| Compound | Case | Functional | Remark | Oxygen 1s ionisation energy referred to the adsorbate-free surface's vacuum level after calibration against a single measured line [eV] | O 1s binding energy shift relative to the substrate peak [eV] | Initial-state contribution to the substrate-referenced oxygen 1s binding-energy shift [eV] | Final-state (screening) contribution to the O 1s binding energy shift from the substrate line [eV] |
|---|---|---|---|---|---|---|---|
| α-cristobalite SiO2(101) with 4.9 Q³ silanols/nm² | surface O atom (bonded to Si; accepting an H bond from N, accepting 2 H bonds from O; 0.3 Å below the adsorbate-free surface's top heavy atom) beside reacted N,N'-dimethyl-2,4-pentanediimine (enamine) (turned into C7H15N2 (with H from the slab, with no bond to the surface)), coverage 0.61 × 10¹⁴ cm⁻² | r2SCAN ΔSCF on r2SCAN+rVV10 geometries | its lab check passed, but had no case like this; other products may be lower | 535.37 | -2.61 | -1.92 | -0.69 |